Computed values

- monoclinic MoTaW₆ [P2/m, #10], (001)-plane biaxial strain: +2%, cell clamped out of plane: EAM (force field) strain energy 25.32 meV/atom, average in-plane normal stress (+ tensile, − compressive) 12.02 GPa
- orthorhombic SiO₂ (silicon dioxide) [C222₁, #20], +3% uniaxial deformation along [001]: PBEsol strain energy 1.347 meV/atom, uniaxial tensile stress (negative in compression) 1.103 GPa